Task: estimate the r2SCAN meta-GGA result for HfVO4 (space group C2/m) (remark: the magnetic order is undecided).
Answer: magnetic moment 0.00 μB/atom

Q: What does r2SCAN meta-GGA give for ThTc2Si2 (space group I4/mmm)?
A: The magnetic moment is 0.00 μB/atom.